DFT results

Formula & Space group & Case & Theory & Remark & Result \\
\hline
(1 0 0)-oriented HfVF$_6$ surface & C2/m & terminated by half a plane of F, with 2 F and HfV beneath & r²SCAN+U & - & outer atoms move out from slab middle (F) -0.01 Å \\
CsEuBr$_3$ (cesium europium tribromide) & Pnma & (0 1 0) slab, terminated by half a plane of CsBr, with Br beneath & r²SCAN+rVV10 & - & outer atoms move out from slab middle (Cs) -0.26 Å; outer atoms move out from slab middle (Br) 0.07 Å \\
praseodymium uranium selenide (Pr2USe5) & #62 & (1 0 0) facet, top layer a half layer of Se, then U, from the bulk band edges & r²SCAN+rVV10 & 4f levels left out & ionization energy 4.42 eV \\
(1 0 0)-oriented Ba$_2$LaCu$_2$CoO$_7$ surface & Pmmm & Cu$_2$CoO$_5$-terminated, with Ba$_2$LaO$_2$ beneath & r2SCAN & - & work function 5.96 eV \\
bismuth aluminum selenide (BiAl2Se4) & #126 & As incorporated on the Se sublattice & r²SCAN+rVV10 with HSE06 band edges & further charges may be stable & unpaired electrons (charge +1) 0.00; unpaired electrons (charge 0) 1; unpaired electrons (charge -1) 0.00 \\
CrOBr (chromium oxide bromide) & Pmmn & (0 0 1) slab, Br-terminated, with Cr beneath & r²SCAN+U+rVV10 & - & cleavage energy 17.2 meV/Å²; tensile surface stress averaged over directions 0.0 N/m \\
Ga$_3$AlN$_4$ & P$\bar{4}$3m & Si$_{\mathrm{Ga}}$ & r²SCAN with HSE06 band edges & - & transition level above valence band (+1/0) 3.59 eV; transition level below conduction band (+1/0) 0.04 eV \\
zinc-blende ZnTe & - & interstitial Ge (Ge$_{\mathrm{i}}$) diffusion, neutral & CCSD(T) embedded in RPA+ & The lowest form's or the saddle's largest moves, in the smaller cell and then in HSE06, add up to over 0.8 Å, so HSE06's value is less sure; this method missed its lab check & migration barrier (in all three dimensions) 0.46 eV \\
BaIn$_2$Se$_4$ & Fddd & Sn$_{\mathrm{In}}$, Wyckoff position 32h (0.12, 0.26, 0.75), at the chemical potential limit most favourable to the defect & r²SCAN+rVV10 with HSE06 band edges & - & formation energy with Fermi level in mid gap 0.16 eV \\
(1 0 0)-oriented Sc$_6$Ru$_7$Al$_{16}$ surface & Fm$\bar{3}$m & terminated by 4 Al, with Sc beneath & r2SCAN & - & work function 4.08 eV \\
Cu$_2$HgGeTe$_2$Se$_2$ & C2 & V$_{\mathrm{Cu}}$ & r²SCAN+rVV10 with HSE06 band edges & - & transition level above valence band (0/-1) 0.06 eV; transition level below conduction band (0/-1) 0.36 eV \\
Y3AgO6 & P-1 & (001) surface, ending in half a plane of Ag over O, from the bulk band edges & HSE06 & - & ionization energy 6.90 eV \\
Zn2Si2SbAs3 & C2 & Al on Si's site & r²SCAN with HSE06 band edges & - & transition level above valence band (0/-1) 0.02 eV; transition level below conduction band (0/-1) 1.36 eV \\
Sr2CoGe2O7 & P-421m & (100) surface, ending in O over Sr, from the bulk band edges & r²SCAN+U & - & electron affinity 3.39 eV \\
HgZn$_3$Te$_4$ & Pmn2$_1$ & vanadium replacing Zn, on the 2a site, fractional coordinates 0, 0.83, 0.5 & r²SCAN+rVV10 with HSE06 band edges & further charges may be stable & unpaired electrons (charge +1) 2; unpaired electrons (charge 0) 3 \\
La4NiSi3 & Pmm2 & (011) surface, ending in 2 La over 2 Si & r2SCAN & - & work function 2.38 eV \\
SiB3 & Imma & Sb on Si's site, site 8i at 0.23 0.25 0.56 & HSE06 & further charges may be stable & transition level above valence band (+1/0) 2.13 eV; transition level below conduction band (+1/0) 0.05 eV \\
Ti (titanium) & Fmmm & (0 1 0) slab, Ti-terminated, with Ti beneath & r2SCAN & - & tensile surface stress averaged over directions 1.3 N/m \\
BaCaZnP$_2$ & Cmc2$_1$ & Li$_{\mathrm{Zn}}$, in the growth environment that most promotes this defect & r²SCAN+rVV10 with HSE06 band edges & - & formation energy with Fermi level at valence band top (charge 0) 0.70 eV; formation energy with Fermi level at valence band top (charge -1) 0.73 eV \\
(1 0 1)-oriented LaFeGe$_3$ surface & I4mm & La-terminated, with Ge beneath & r2SCAN & - & work function 2.33 eV \\
(10$\bar{1}$0)-oriented Fe$_2$Al surface & P$\bar{3}$m1 & Al-terminated, with Fe beneath & r2SCAN & - & work function 4.41 eV \\
(1 0 0)-oriented BiAsTe$_3$ surface & P2$_1$/m & Te-terminated, with AsTe beneath, from the bulk band edges & r²SCAN+rVV10 & - & electron affinity 4.53 eV \\
(10$\bar{1}$0)-oriented Ca$_5$Sb$_3$ surface & P6$_3$/mcm & CaSb-terminated, with Ca beneath & r²SCAN+rVV10 & - & work function 2.78 eV \\
Cd2B2O5 & P-1 & B vacancy, site 2i at 0.32 0.87 0.18 & HSE06 & further charges may be stable & transition level above valence band (+2/+1) 0.81 eV; transition level below conduction band (+2/+1) 3.54 eV; transition level above valence band (+1/0) 1.08 eV; transition level below conduction band (+1/0) 3.27 eV; transition level above valence band (0/-1) 2.48 eV; transition level below conduction band (0/-1) 1.88 eV \\